First-principles data

| formula | symmetry | method | remark | result |
|---|---|---|---|---|
| tetragonal CoLi7N4 | P42/nmc | HSE06 | - | computed band gap E_g 1.75 eV |
| orthorhombic AuNSc4Si | Cmcm | r2SCAN | - | avg. Bader vol. (Sc) 11.3 Å^3; avg. Bader vol. (Au) 35.7 Å^3; avg. Bader vol. (Si) 33.8 Å^3; avg. Bader vol. (N) 13.5 Å^3 |
| ZrCrGe | P-62m | r2SCAN | - | logarithmic volume derivative of the magnetic moment 1.43; bulk modulus 127 GPa |
| orthorhombic Nb6Sn6Y | Immm | r2SCAN | - | unscreened Drude plasma energy 2.39 eV; smallest principal value of unscreened ħω_p 2.33 eV; lowest volume plasmon energy E_p 16.89 eV; solar absorptance of an opaque sample 45 %; daylight transmittance of a 10 nm film 26 %; energy width ΔE of the hyperbolic window 0.00 eV |
| orthorhombic Fe2Ga3Sr | Cmcm | r2SCAN | - | K_0 77 GPa |
| orthorhombic ordered FeAs0.5P0.5 | Pmc21 | r2SCAN | - | C11 201 GPa; C12 62.1 GPa; C13 47.2 GPa; C22 255 GPa; C23 70.2 GPa; C33 272 GPa |
| SrAgAu2Ga | I-4m2 | r2SCAN | - | absorption cross section per unit volume of a small sphere in water from 400 to 700 nm 30 μm²/μm³; absorption cross section per unit volume of a small sphere in water from 700 to 1350 nm 4.8 μm²/μm³ |
| monoclinic CdCl6RbV | C2 | r²SCAN+U+rVV10 | - | volume per atom 29.2 Å³/atom |
| orthorhombic GeLa4SSe2 | Imma | HSE06 | - | computed band gap E_g 0.00 eV |
| tetragonal ordered TaW0.8Mo0.2 | P4/mmm | r2SCAN | - | n(Ta 5d) per atom summed over filled states 4.0; centroid of the occupied Ta 5d PDOS (E_F = 0) -2.10 eV; n(W 5d) per atom summed over filled states 5.0; centroid of the occupied W 5d PDOS (E_F = 0) -2.02 eV; n(Mo 4d) per atom summed over filled states 5.3; centroid of the occupied Mo 4d PDOS (E_F = 0) -1.92 eV |
| HfVInC | P-6m2 | r2SCAN | - | ρλ figure of merit along the worst transport axis 137 ×10⁻¹⁶ Ω m² |
| tetragonal CaCuMg30O32 | P4/mmm | HSE06 | - | max abs(m) in Cu atomic spheres 0.75 μ_B |
| tetragonal Cu2HfPd5 | I4/mmm | r2SCAN | - | n(Hf 5d) per atom summed over filled states 2.7; centroid of the occupied Hf 5d PDOS (E_F = 0) -3.54 eV; n(Pd 4d) per atom summed over filled states 9.3; centroid of the occupied Pd 4d PDOS (E_F = 0) -3.30 eV; n(Cu 3d) per atom summed over filled states 9.8; centroid of the occupied Cu 3d PDOS (E_F = 0) -2.42 eV |
| cubic Ca3In4Rh4 | I-43m | r2SCAN | - | computed band gap E_g 0.00 eV |
| wolframite-type InVO4 | P2/c | r2SCAN | elastically unstable | C11 300 GPa; C12 135 GPa; C13 150 GPa; C22 233 GPa; C23 115 GPa; C33 318 GPa |
| orthorhombic AuRb3Sn4 | Pmmn | r2SCAN | - | C11 23.3 GPa; C12 9.3 GPa; C13 7.8 GPa; C22 20.4 GPa; C23 7.9 GPa; C33 62.7 GPa |